According to MACE-MPA-0 (machine-learned potential), MgNbCo2 in Fm-3m has a Hill-averaged shear modulus GH of 72.44 GPa, a Hill Young's modulus EH of 188.7 GPa, an elastic stiffness coefficient c11 of 229.6 GPa, an elastic stiffness coefficient c12 of 124.4 GPa, an elastic stiffness coefficient c44 of 89.80 GPa and a Poisson's ratio (Hill) of 0.303. At the MACE-MPA-0 (machine-learned potential) level, CuLaSi in P6₃/mmc, #194 shows a Hill-averaged shear modulus GH of 31.72 GPa, a Hill Young's modulus EH of 81.62 GPa, an elastic stiffness coefficient c11 of 116.9 GPa, an elastic stiffness coefficient c12 of 38.21 GPa, an elastic stiffness coefficient c13 of 47.36 GPa and an elastic stiffness coefficient c33 of 80.10 GPa. At the PET-OMAD-S (machine-learned potential) level, AgCuRh₂Zr₈ in Pmma, #51 (periodic 2/2 multilayer) shows a Hill-averaged shear modulus GH of 44.41 GPa, a Hill Young's modulus EH of 118.8 GPa, a Poisson's ratio (Hill) of 0.338, an isotropic aggregate VP of 4.755 km s⁻¹, a vt (polycrystal) of 2.354 km s⁻¹ and a θD from elastic constants of 294.2 K. According to SevenNet-0 (machine-learned potential), AuBaCdMg₂ in I4mm, #107 (remark: doubtful: it relaxed to a cell whose proportions differ from the given one's by over 8%) has a Hill-averaged shear modulus GH of 10.69 GPa, a Hill Young's modulus EH of 29.14 GPa, an elastic stiffness coefficient c11 of 51.12 GPa, an elastic stiffness coefficient c12 of 24.26 GPa, an elastic stiffness coefficient c13 of 31.83 GPa and an elastic stiffness coefficient c33 of 42.35 GPa.